DFT results

Compound  System  Theory  Remark  log10 of the equilibrium fractional coverage by the intact molecule at 250 °C, ignoring reactions
clean Cu(111)  H2O adsorbed on a full inhibitor layer of butyl(dimethylamino)dimethylsilane (bound by SiMe2(nBu)(NMe2) → SiC8H20N* + ½ H2; 1.3 per nm²), surface cell area 1.48 nm², p = 10 Pa  transition-state theory on optB88-vdW//r2SCAN+rVV10  r2SCAN+rVV10 missed its lab check on layers' densities and losses  -5.9
clean Ru(0001)  tricarbonyl(trimethylenemethane)ruthenium adsorbed on a full inhibitor layer of 1-octanethiol (bound by OctSH → C8H17S* + ½ H2; 5.7 per nm²), less one molecule per cell,, surface cell area 1.57 nm², p = 10 Pa  transition-state theory on r2SCAN+rVV10  not checked against measurements; the reference layer relaxed to a lower form; with estimated vibrations  -10.8
clean TiN(100) surface  bis(ethylcyclopentadienyl)ruthenium adsorbed on a full inhibitor layer of pentanenitrile (bound by BuCN → C5H8N* + ½ H2; 2.8 per nm²), less one molecule per cell,, surface cell area 1.78 nm², p = 10 Pa  transition-state theory on optB88-vdW//r2SCAN+rVV10  not checked against measurements; its electronic state is in doubt; with estimated vibrations  -0.2
H-terminated Si$_{0.5}$Ge$_{0.5}$(100)-(2×1) (one H per dimer atom)  (tert-butyl)phosphine adsorbed, surface cell area 1.22 nm², p = 10 Pa  transition-state theory on optB88-vdW//r2SCAN+rVV10  not checked against measurements; one random arrangement of the alloy  -8.3
dried a-SiO$_2$ with strained, exposed Si sites and 1.4 free OH/nm²  HfCl4 adsorbed, surface cell area 1.45 nm², p = 10 Pa  transition-state theory on r2SCAN+rVV10  not checked against measurements; one patch of a glass that a learned potential made; the slab has a lower form  -2.3
Si(100)-(2×1), with one H on each dimer atom, carrying the product of Mo(cht)(CO)3 → Mo(cht)(CO)2* + CO  H2 adsorbed, 1.18 nm² cell, gas at 10 Pa  transition-state theory on r2SCAN+rVV10  not checked against measurements  -7.3
distorted bare cubic TaN(100) surface  pentakis(dimethylamido)tantalum adsorbed, surface cell area 1.54 nm², p = 10 Pa  transition-state theory on optB88-vdW//r2SCAN+rVV10  not checked against measurements; its electronic state is in doubt; the adsorbed molecule has a nearly broken bond; the ideal slab's distortion is peculiar to this cell  0.0
a-HfO$_2$ with an OH site density of 6.7 sites/nm²  tetrakis(dimethylamido)hafnium adsorbed on a full inhibitor layer of phenylphosphonic acid (bound by PhPO3H2 + OH* → PC6H5O3* + H* + H2O; 3.3 per nm²), surface cell area 1.19 nm², p = 10 Pa  transition-state theory on HSE06-D3(BJ)//r2SCAN+rVV10  not checked against measurements; one patch of a glass that a learned potential made; with estimated vibrations  -5.9